Calculated properties

r²SCAN+U run on Li5Mn4O10 [C2] (remark: the magnetic order is undecided) finished: highest magnetic moment on any atom = 3.31 Bohr magnetons, saturation magnetisation μ_0M_s = 0.89 T, E(lowest non-FM order) − E(FM) = 0.0 meV per magnetic atom